Calculations on an In atom (neighbours O at 2.09, 2.10, 2.16, 2.17, 2.37 and 2.41 Å; nearest metal Ga at 3.14 Å; 2.84 Å from the defect) at interstitial H (charge +1; as a hydroxyl; nearest metals Ga at 2.7 Å, In at 2.8 Å, In at 2.8 Å, In at 2.8 Å and Zn at 2.9 Å) in amorphous In-Ga-Zn oxide (In:Ga:Zn = 3:1:2) with r2SCAN ΔSCF (remark: not checked against measurements; a learned potential made the glass; includes a lasting rearrangement of the glass; without the cell's charged background, about 0.2 eV higher per unit of positive charge) yield a core-level In 3d binding-energy shift (relative to its element's mean in the defect-free film) of 0.24 eV.